DFT results

[r2SCAN on r2SCAN+rVV10 geometries] bare Cu2O(111) surface, C atom (in C5HF6O2; bonded to 3 F and C; one of 2 alike) of reacted hexafluoroacetylacetone (enol) (split into C5HF6O2 (on Cu) and H (on O)), coverage 0.81 per nm² (remark: another termination may be more stable; the surface is metastable, as it has a lower form; includes a rearrangement of the slab; other products may be lower; less sure, as electrons probably drifted into a level that the hole pulls down): Bader charge on C in the core-hole state, including the charge of the hole = 0.90 e, Bader electron gain ΔN of the adsorbate in response to core ionization (overestimates the transferred charge) = 0.26
[r2SCAN on r2SCAN+rVV10 geometries] clean anatase TiO2(101), C atom (bonded to O and Co; one of 2 alike) of intact adsorbed CoCp(CO)2, coverage 0.86 per nm²: Bader effective charge of carbon in the ground state = 0.99 e, difference between the highest and lowest initial-state C 1s shifts of like atoms = 0.24 eV